Calculated properties

* alpha-quartz SiO2 [P3221], interstitial O next to interstitial O, in its lowest form at each charge: r²SCAN (remark: not checked against measurements) double acceptor level (-/2-) above E_v 4.29 eV, ∂(ε(-1/-2) − E_VBM)/∂P -35 meV/GPa, pressure derivative of the (-1/-2) level depth below the conduction-band minimum 128 meV/GPa
* HfSi [Pnma], (110) surface, outer planes as cut: Hf/Si/Si/Hf at depths of 0.0/0.4/0.7/1.2 Å, axes: 6.9 × 3.8 × 5.2 Å: rev-vdW-DF2 (remark: not checked against measurements) surface energy per unit area 2.0 J/m2
* extra Ga atom in OSG (SiCOH) in which one quarter of the bridges are CH₂, charge state +1, E_F at midgap, averaged over the lowest-energy site of each cell: r²SCAN (remark: not checked against measurements; the glass is a bond-switching model) solution energy referenced to bulk Ga 1.67 eV, solution energy with a gas-phase Ga atom as reference -1.17 eV
* Hf₀.₅Zr₀.₅O₂ with the monoclinic P21/c structure and dual cation substitution by Al (6.25%) and Ta (6.25%), zero stress, one Hf₁₄Zr₁₄Al₂Ta₂O₆₄ special quasirandom structure (SQS): r²SCAN (remark: not checked against measurements) pseudocubic short-axis length 5.105 Å, median of the three pseudocubic lattice parameters 5.142 Å, largest pseudocubic lattice parameter 5.317 Å
* the intermediate in the aqueous cleavage of the Si-O bond of Si(CH2Cl)(OH)2-OSiH3 (a cluster model of a low-k film or a silane's monolayer) by acid hydrolysis with H3O⁺, 3 further explicit waters, etchant at 1 mol/L, associative path; at this point: adduct: B3LYP-D4/C-PCM Si(central)–O(leaving) bond length 1.874 Å
* a-InGaZnO (In:Ga:Zn = 1:3:6), O atom (bonded to 4 Zn; 3.05 Å from the defect) at an O vacancy holding one H (charge +1; as H on metal; the missing O was bonded to 1 In, 1 Ga and 2 Zn; nearest metals Ga at 1.9 Å, Zn at 2.0 Å, Zn at 2.4 Å, In at 2.8 Å and Zn at 3.6 Å): r²SCAN (remark: not checked against measurements; a learned potential made the glass; without the cell's charged background, about 0.2 eV higher per unit of positive charge; with the core hole its sign may differ) initial-state chemical shift of the O 1s binding energy from its mean in the defect-free film 0.47 eV, initial-state oxygen 1s core-electron binding energy minus that of the same atom without the defect 0.30 eV
* rutile TiO2 with 2 Ga for Ti and 1 O vacancy in 12 formula units, lowest arrangement found, stress-free, space group Pmm2, the ideal rutile cell's axes a ≤ b: r²SCAN+rVV10 (remark: not checked against measurements; the cell is polar, so this may be a frozen ferroelectric's response; undoped rutile TiO2 comes out much too soft; includes local shifts around the defects) ionic polarization calculated from formal charges 2.5 μC cm⁻²
* gas-phase dissociation c-C4HF7⁻ (much stretched) → C4HF6 (SMILES F[C]1C(F)C(F)(F)C1(F)F) + F⁻, parent molecule: heptafluorocyclobutane: ωB97M-V//ωB97X-D3(BJ) (remark: not checked against measurements) fragmentation energy at 0 K 1.94 eV